DFT results

We ran PBEsol ΔSCF on HSE06 geometries on an O atom (bonded to 1 Si at 1.59 Å and 1 Hf at 2.01 Å with an angle of 142°; 1.3 Å from the defect's centre; 0.4 Å into the amorphous SiO2 from the interface) at an O vacancy (charge +2; 0.2 Å into the monoclinic HfO2 from the interface) in a stack of monoclinic HfO2(001) on amorphous SiO2 (remark: atoms' shifts narrowly missed their lab check; one small model of the interface; includes a wider rearrangement of the stack; atoms move off their sites; the defect has rebonded away from its first site; not converged with the cell's size) and found that its core-level O 1s binding-energy shift (relative to the same atom without the defect) is 0.23 eV, its initial-state part of the O 1s shift (relative to the same atom without the defect) is 0.18 eV and its final-state (screening) part of the O 1s shift (relative to the same atom without the defect) is 0.05 eV. When Ti on Pt's site at the 1/2⟨110⟩ 60° dislocation in Pt (space group Fm-3m) (Burgers vector 1/2⟨110⟩, line along ⟨110⟩, glide plane (111), one defect per 8.3 Å of line) is calculated with DFT-PBEsol (remark: the same calculation in r2SCAN missed its lab check in other metals; only the best place tried, as it's hardly bound or is repelled), the binding energy to the dislocation (positive if they attract) is -0.01 eV. We ran r²SCAN+rVV10 on the reaction O-H* + O-MoOCl3* → (O)2MoOCl2* + HCl (later ligand exchange; following O-H* + MoOCl4 → O-MoOCl3* + HCl; the grafted Mo is bonded to one O and one OH of the surface) on a-SiO₂ surface, OH coverage 4.1 nm⁻² (1.45 nm² slab cell) (remark: one patch of a glass that a learned potential made) and found that its Bader charge of the reacting O atom at the transition state is -1.44 e, its Bader charge of the reacting H atom at the transition state is 0.58 e, its Bader charge of the reacting Mo atom at the transition state is 2.59 e and its Bader charge of the reacting Cl atom at the transition state is -0.67 e. When a C atom (bonded to 2 O and C) of intact adsorbed acetic acid on hydroxylated (1̄11) surface of monoclinic HfO₂ with 2.3 terminal and 2.3 bridging OH groups per nm² (0.76 nm⁻² coverage) is calculated with r²SCAN on r²SCAN+rVV10 geometries (remark: at best metastable, as a reacted form is lower; less sure, as electrons probably drifted into a level that the hole pulls down), the Bader charge of C (with the core hole, counting its charge) is 0.49 e and the adsorbate's gain of Bader electrons with the core hole (which overstates the charge transfer) is 0.28. When the reaction Ge-H* + Si2H6 → Ge-SiH2(SiH3)* + H2 on Si₀.₅Ge₀.₅(100)-(2×1) with the dangling bond of each dimer atom saturated by one H (1.22 nm² slab cell, gas phase at 10 Pa) is calculated with transition-state theory on ωB97M-V//r²SCAN+rVV10 (remark: r2SCAN+rVV10 missed its lab check on sticking probabilities; one random arrangement of the alloy), the log10 of the net rate per site in s⁻¹, ignoring competing reactions (150 °C) is -21.1, the log10 of the net rate per site in s⁻¹, ignoring competing reactions (250 °C) is -16.9, the log10 of the net rate per site in s⁻¹, ignoring competing reactions (350 °C) is -14.1 and the log10 of the net rate per site in s⁻¹, ignoring competing reactions (450 °C) is -12.0. When the reaction MoO2(acac)2* → MoO2(acac)* + acac* on Mo(111) (acac: acetylacetonate) is calculated with harmonic transition-state theory on optB88-vdW//rev-vdW-DF2 (remark: the same calculation in rev-vdW-DF2 missed its lab check on barriers; no saddle, as the path falls straight to the products), the log10 of the forward rate constant in s⁻¹ (200 °C) is 11.3, the log10 of the forward rate constant in s⁻¹ (300 °C) is 11.6, the log10 of the forward rate constant in s⁻¹ (400 °C) is 11.8, the log10 of the backward rate constant in s⁻¹ (300 °C, per site at unit coverages) is 1.1 and the log10 of the reaction probability per collision from the gas (300 °C) is 0.0. We ran TASK on an O vacancy near the interface of amorphous Al2O3 on amorphous InGaZnO4 (0.4 Å into the amorphous Al2O3 from interface 2) (remark: one site in one model; a metastable level in HSE06; the same calculation in HSE06 missed its lab check) and found that its transition level above valence band of amorphous InGaZnO4 (+1/0) is 1.83 eV. When the reaction Ni(Cp)* → Ni(cyclo[CCHCHCHCH])* + H* on Al/Ni-terminated NiAl(110) precovered with 3.2 I per nm² (simulation cell of 0.94 nm² in the surface plane) is calculated with r²SCAN+rVV10//rev-vdW-DF2 (remark: this method puts whole depositions too far uphill), the reaction energy (each species adsorbed separately) is 0.90 eV. We ran dielectric-dependent range-separated hybrid r²SCAN on O₂_Se in free-standing monolayer 1T-HfSe₂ (remark: the same atoms are lower as another defect; such values missed their lab check) and found that its transition level above valence band (0/-2) is 1.07 eV, its transition level below conduction band (0/-2) is 0.99 eV and its transition level relative to the vacuum level (0/-2) is -5.43 eV. We ran LAK on r²SCAN geometries on an O atom (bonded to 3 In; 3.93 Å from the defect) at an O vacancy holding two H (charge +2; as one H on metal and a hydroxyl; the missing O was bonded to 4 In; nearest metals In at 2.0 Å, In at 2.3 Å, In at 2.4 Å, In at 2.7 Å and In at 3.6 Å) in amorphous In-Ga-Zn-O (In:Ga:Zn = 2:1:1) (remark: such values missed their lab check; a learned potential made the glass) and found that its quadrupole coupling C_Q of ¹⁷O is -4.77 MHz. When the aqueous cleavage of the Y-O bond of Y(OH)2(H2O)-OSi(OH)3 (a cluster model of a silicate of Y) by HCl (3 further explicit waters, etchant at 1 mol/L, its parts already together, a path on which the metal first binds the new group) is calculated with ωB97M-V/SMD//B3LYP-D4 (remark: this method missed its lab check; includes the metal's uptake of water; the metal may hold too few waters; forms with a further bridge, which can be much lower, were left out), the electronic energy of the reactant complex relative to the separated reactants is -179.4 kJ/mol, the electronic energy of the first transition state relative to the separated reactants (Y-Cl forms) is -170.2 kJ/mol, the electronic energy of the intermediate relative to the separated reactants (with the bond whole and a new group other than water on the metal) is -179.9 kJ/mol, the electronic energy of the second transition state relative to the separated reactants (Y-O breaks) is -144.2 kJ/mol and the electronic energy of the product complex relative to the separated reactants is -149.8 kJ/mol. We ran ωB97M(2)//PBE0-D3(BJ) on the gas-phase reaction Hf(CH3O)(MeCp)2(CH3) → Hf(MeCp)2(CH3) + CH3O (remark: not checked against measurements) and found that its reaction enthalpy at 298 K is 451.3 kJ/mol. When an O atom (bonded to 2 Ga and 1 Zn; to 1 Ga and 2 Zn without the defect; 1.85 Å from the defect) at an O vacancy (charge 0; the missing O was bonded to 2 Ga and 1 Zn; nearest metals Ga at 1.4 Å, Zn at 1.8 Å, Ga at 2.1 Å, Ga at 3.3 Å and Zn at 3.3 Å) in amorphous Ga-Zn oxide (Ga:Zn = 1:1) is calculated with LAK on r²SCAN geometries (remark: such values missed their lab check; a learned potential made the glass), the quadrupole coupling C_Q of ¹⁷O is 3.72 MHz. When an isolated 1.95 nm thick (100) slab of IrAl (space group Pm3̄m) (13 atomic planes, both outermost planes Al, [010] transport at 300 K) is calculated with PBEsol on rescaled r²SCAN geometries (remark: not checked against measurements; the relaxation wasn't fully converged), the ballistic conductance per width (Fermi level shifted by -0.2 eV) is 9.44 G₀/nm, the ballistic conductance per width (Fermi level shifted by -0.1 eV) is 9.90 G₀/nm, the ballistic conductance per width (Fermi level shifted by +0.1 eV) is 12.7 G₀/nm and the ballistic conductance per width (Fermi level shifted by +0.2 eV) is 14.9 G₀/nm. We ran PBEsol on r²SCAN+rVV10 geometries on a ferroelectric o-phase (Pca21) Hf₀.₅Zr₀.₅O₂ (001) layer between two grounded O-terminated RuO₂ (100) contacts (8 cation planes thick, ordered alloy, rutile RuO2 strained to fit the film, abrupt single-domain model, polarization counted from cubic fluorite, polarized from bottom to top, with one O moved from the film's outermost layer into the electrode at the bottom interface, one per 79 Å², neutral cell) (remark: not checked against measurements; includes a change in the film far from the defect; an unfinished lab check has two electrodes in the wrong order; the film became distorted at an interface) and found that its energy to move that O into the electrode is 3.80 eV. We ran rev-vdW-DF2 on NiCp2 adsorbed on Ni/Si-terminated NiSi(111) precovered with 2.6 Si per nm² (1.54 nm² cell) (remark: this method missed its lab check on clean surfaces) and found that its adsorption energy (negative if bound) is -1.63 eV and its change in adsorption energy from the clean surface (positive if weaker) is 0.28 eV. We ran rev-vdW-DF2 on NH₃ on Ru(0001) with preadsorbed ethylbenzene (1.3 molecules/nm²) (1.59 nm² cell, PhEt: ethylbenzene) and found that its shortest bond from adsorbate N to surface Ru is 2.20 Å and its N-H bond length within the adsorbate is 1.02 Å. When an In atom (with a share of the trapped electrons; neighbours O at 2.10, 2.21, 2.34 and 2.41 Å; nearest metal In at 2.98 Å; 2.09 Å from the defect) at an O vacancy holding one H (charge -1; as H on metal; the missing O was bonded to 2 Ga and 1 Zn; nearest metals In at 2.0 Å, In at 2.1 Å, In at 2.4 Å, Ga at 2.8 Å and Ga at 3.5 Å) in amorphous InGaZnO₄ is calculated with DFT-r2SCAN (remark: a learned potential made the glass; it may ionize in a larger cell; metals trap two of the electrons, and in HSE06 such forms are almost never as stable as charge +1), the gain of s electrons in the atom's sphere (relative to the same atom without the defect) is 0.18. We ran DFT-HSE06 on Al-site Y in alpha-Al₂O₃ (electrically neutral) and found that its on-site force constant of Y (softest direction) is 17.5 eV/Å², its on-site force constant of Y (intermediate direction) is 32.5 eV/Å² and its on-site force constant of Y (stiffest direction) is 32.5 eV/Å². When gaseous NS (name: nitrogen monosulfide) is calculated with CCSD(T)//ωB97X-D3(BJ), the adiabatic electron affinity is 1.17 eV. We ran LAK on r²SCAN geometries on an H on metal at interstitial H (charge -1) in amorphous In-Ga-Zn oxide (In:Ga:Zn = 2:1:2) (remark: such values missed their lab check, which had only other elements; a learned potential made the glass; some sites aren't minima in HSE06; some sites include a lasting rearrangement of the glass; most sites probably have a lower form) and found that its size of the quadrupole coupling C_Q of ²H (mean over the 3 sites where it's bonded to 2 Zn) is 0.063 MHz. When SiH3(NMe2) adsorbed on TiN(111), with a full layer of O in the places of the next N, and H on one O in three (molecularly adsorbed at 1.08 per nm²) is calculated with r²SCAN+rVV10 (remark: an idealized termination), the net Bader charge on the adsorbate is 0.12 e and the work function change on adsorption is -0.52 eV. We ran LAK + Boltzmann transport with a constant mean free path on Sr₃Tl₅ (space group Cmcm) (at the r2SCAN equilibrium geometry, lattice constants ordered b < a < c) (remark: the same calculation in r2SCAN missed its lab check; a component's sign depends on the scattering that is assumed) and found that its ordinary weak-field Hall coefficient at 295 K (negative if electron-like) (field along a) is -3.12 ×10⁻¹⁰ m³/C, its ordinary weak-field Hall coefficient at 295 K (negative if electron-like) (field along b) is -7.34 ×10⁻¹⁰ m³/C, its ordinary weak-field Hall coefficient at 295 K (negative if electron-like) (field along c) is 0.522 ×10⁻¹⁰ m³/C and its ordinary weak-field Hall coefficient at 295 K (negative if electron-like) (averaged over directions) is -3.31 ×10⁻¹⁰ m³/C. We ran r²SCAN-D4//ωB97X-D3(BJ) on the protonolysis reaction SiH₄(g) + HCl(g) → SiH₃Cl(g) + H₂(g) (remark: the same calculation in ωB97M-V missed its lab check on activation energies) and found that its activation enthalpy at 298 K (from separated reactants, singlet path) is 135.2 kJ/mol.